Calculated properties

Formula, System, Method, Remark, Result
Hf diffusion in Ru (bulk), -, DFT-r2SCAN, this method missed its lab check, "activation energy of diffusion, Ea, with any defect formation energy included 4.86 eV"
sulfur diffusion along the Σ5 (210)[001] symmetric tilt grain boundary in fcc iridium, -, DFT-r2SCAN, this method missed its lab check, "Q along [001] (formation + migration) 1.67 eV; Q along [1-20] (formation + migration) 1.95 eV; minimum activation energy over directions, referenced to bulk diffusion -1.05 eV; effective boundary activation energy with segregation, Qgb + E_seg, minus the bulk activation energy (lowest-Q direction) -3.03 eV"
grain-boundary diffusion of Mg in the fcc Cu Σ5 (001) twist boundary, -, RPBE, the same calculation in r2SCAN missed its lab check; may depend on the cell's width, "Q along [310] (formation + migration) 0.72 eV; Q along [-130] (formation + migration) 0.91 eV; minimum activation energy over directions, referenced to bulk diffusion -0.82 eV; effective boundary activation energy with segregation, Qgb + E_seg, minus the bulk activation energy (lowest-Q direction) -1.23 eV"
interphase-boundary diffusion of Ti along coincidence-matched Cu(111)/Ta-terminated WC-prototype TaN(0001), "surface cell ratio 4:3, misorientation 30°, ε1 = -0.6% and ε2 = -0.6% in TaN", DFT-r2SCAN, this method missed its lab check; an idealized interface, "Q along [-101] (formation + migration) 1.24 eV; Q along [1-21] (formation + migration) 1.24 eV; minimum activation energy over directions, referenced to bulk diffusion -0.63 eV; effective boundary activation energy with segregation, Qgb + E_seg, minus the bulk activation energy (lowest-Q direction) -0.98 eV"